Simulation summary

GGA-PBEsol gives CuBiSF2 (Cmcm) a lowest zone-centre optic mode frequency (negative when imaginary) of 34.86 cm^-1.
GGA-PBEsol gives Nb2MoCo (Fm-3m) a lowest zone-centre optic mode frequency (negative when imaginary) of 188.2 cm^-1.
rVV10 gives CuAlTe2 (Pm, No. 6) a lowest zone-centre optic mode frequency (negative when imaginary) of 28.87 cm^-1.
GGA-PBEsol predicts that Ba3Cu2Si4 (C2/m, No. 12) has a lowest zone-centre optic mode frequency (negative when imaginary) of 61.78 cm^-1.
rVV10 predicts that CaFAt (P4/nmm, No. 129) has a lowest zone-centre optic mode frequency (negative when imaginary) of 41.49 cm^-1.
r²SCAN predicts that Hf2CuGe (P21/m, No. 11) has a lowest zone-centre optic mode frequency (negative when imaginary) of 83.88 cm^-1.
PET-OMAD-S (machine-learned potential) gives MgAg2TiS4 (I-4, No. 82) a lowest zone-centre optic mode frequency (negative when imaginary) of 43.67 cm^-1.
PET-OMat-S+D3(BJ) (machine-learned potential) predicts that Cs2TiClBr5 (I4mm, No. 107) has a lowest zone-centre optic mode frequency (negative when imaginary) of 36.63 cm^-1.
PET-MAD-S 1.6 (machine-learned potential) predicts that HfPtZn (Cmcm, No. 63) has a lowest zone-centre optic mode frequency (negative when imaginary) of 97.02 cm^-1.
PET-OMat-S (machine-learned potential) gives V2Ni13 (P-1) a lowest zone-centre optic mode frequency (negative when imaginary) of 118.9 cm^-1.
GGA-PBEsol gives Fe4Co3 (I4/mmm, No. 139) a lowest zone-centre optic mode frequency (negative when imaginary) of 131.0 cm^-1.
PET-MAD-S 1.6 (machine-learned potential) gives MgCdSeTe (R3m, No. 160) a lowest zone-centre optic mode frequency (negative when imaginary) of 44.61 cm^-1.
GGA-PBEsol predicts that Y2Pt6P (R-3m, No. 166) has a lowest zone-centre optic mode frequency (negative when imaginary) of 59.28 cm^-1.
r²SCAN gives Hf2Mn3Ge (P63/mmc, No. 194) (remark: doubtful) a lowest zone-centre optic mode frequency (negative when imaginary) of 82.85 cm^-1.
MEAM (force field) predicts that Fe2Pt3 (Fdd2, No. 43) has a lowest zone-centre optic mode frequency (negative when imaginary) of 87.48 cm^-1.
GGA-PBEsol gives Pt6NiZn2 (Fmmm, No. 69) a lowest zone-centre optic mode frequency (negative when imaginary) of 91.26 cm^-1.
PET-OMat-S (machine-learned potential) gives La3PSe2 (C2/m) a lowest zone-centre optic mode frequency (negative when imaginary) of 77.24 cm^-1.
SevenNet-0+D3(BJ) (machine-learned potential) gives Sn3S2Se4 (C2/m, No. 12) a lowest zone-centre optic mode frequency (negative when imaginary) of 37.25 cm^-1.
MACE-MPA-0 (machine-learned potential) predicts that AgP3O8 (C2/m, No. 12) has a lowest zone-centre optic mode frequency (negative when imaginary) of -45.37 cm^-1.
SevenNet-l3i5 (machine-learned potential) predicts that La2CoSi (R3m, No. 160) (remark: doubtful: it relaxed to a cell whose proportions differ from the given one's by over 8%) has a lowest zone-centre optic mode frequency (negative when imaginary) of 68.36 cm^-1.
GGA-PBEsol predicts that NbAu2Ag (R3m, No. 160) has a lowest zone-centre optic mode frequency (negative when imaginary) of 54.17 cm^-1.
DFT-LDA predicts that ScZrZn2 (Fm-3m, No. 225) has a lowest zone-centre optic mode frequency (negative when imaginary) of 136.8 cm^-1.
MACE-MPA-0 (machine-learned potential) predicts that ScPtGaAl (Cmc21, No. 36) has a lowest zone-centre optic mode frequency (negative when imaginary) of 80.80 cm^-1.
PET-OMAD-S (machine-learned potential) gives Y3Zn2Ga (P4/mmm) a lowest zone-centre optic mode frequency (negative when imaginary) of 79.95 cm^-1.